Computed values

r2SCAN+rVV10 gives a (100) slab of monoclinic Bi2MnMgS4Br2 (C2/m) (12.5 Å slab) (remark: not the ground state) a calculated bandgap of 0.73 eV.
PET-MAD-S 1.6 (machine-learned potential) predicts that triclinic Cd2SiGeP3As (P1) has a G_VRH of 35.45 GPa, a Hill-averaged Young's modulus of 91.09 GPa, a maximum zone-centre phonon frequency ω_max of the modelled cell of 448.6 1/cm, an excess enthalpy over a mechanical mixture of C2 Cd2Si2P3As and C2 Cd2Ge2P3As of -1.287 meV atom⁻¹, a ν_VRH of 0.285 and a polycrystalline longitudinal sound velocity of 5.088 km s⁻¹.
DFT-PBEsol predicts that a (010) slab of triclinic Pd8Pt3Mg2 (P-1) (17.7 Å slab) has a surface energy per unit area of 1.87 J/m^2.
DFT-HSE06 gives lead substituting for indium in monoclinic InTiHf2C (P2/m) (1/6 substitution) (remark: doubtful: it includes the strain energy of another functional's geometry) an energy of substitution of 0.65 eV.
HISS gives a slab cut parallel to the (100) plane of MgBaAsF (roughly 11 angstroms thick, using the ordered phase's crystallographic axes, outermost arsenic atoms replaced by phosphorus) a calculated minimum direct band gap of 2.246 eV.
DFT-HSE06 predicts that a slab cut parallel to the (11-20) plane of TlVF2 (around 10 Å in thickness, indices relative to the ordered structure's axes) has a work function φ of 2.77 eV.
GAM gives a (110) slab of orthorhombic Ag3PTe4 (Pmn21) (11.3 Å slab) an electron affinity χ of 3.98 eV.
DFT-HSE06 predicts that a (100) slab of monoclinic AuLiS2 (C2/m) (13.4 Å slab) (remark: doubtful: two programs disagree under PBEsol) has a calculated bandgap of 1.16 eV.
sX-LDA gives the (010) surface of Pb4SSeTe2 (Cm) (4.4 Å film) a calculated bandgap of 1.52 eV.
DFT (LDA) predicts that the (110) surface of WRhPt (I4mm) (9.7 Å film) (remark: doubtful: it includes the strain energy of another functional's geometry) has a surface energy per unit area of 3.37 J/m^2.
SCAN predicts that the (101) surface of rutile SnO2 (P42/mnm) (5.3 Å film) has a calculated minimum direct band gap of 1.289 eV. Experimentally, bulk SnO2 (tetragonal, P42/mnm) has a band gap of 3.6 eV.
r2SCAN+D3(BJ) gives a 2D sheet of tetragonal Au2BrI (P42cm) (thickness of 4 layers) (remark: doubtful) an ionisation energy of 3.52 eV.
SevenNet-0 (machine-learned potential) predicts that monoclinic TiHf3Br10I2 (Cm) (remark: doubtful: it includes the strain energy of another functional's geometry) has a ΔEf of -1.38 eV/atom.
DFT-r2SCAN gives W substituting for Al (site 1 of 4) in kyanite (Al2SiO5) (P-1) (1 in 8) a total magnetic moment per cell of 3 μ_B and a maximum local spin moment of 1.628 μ_B.
DFT-r2SCAN gives arsenic substituting for phosphorus (site 3 of 3) in monoclinic Al2InP3 (Cc) (1/24 substitution) a unit-cell parameter a of 6.875 Å, a b-axis length of 11.93 Å, a cell length c of 6.870 Å, an average bond length at the dopant site (4 nearest neighbors) of 2.514 Å and a volume change per atom of 0.356 %.
DFT-PBEsol gives a (11-20) slab of rhombohedral BiBa2I (R-3m) (12.6 Å slab) an electron affinity χ of 2.68 eV.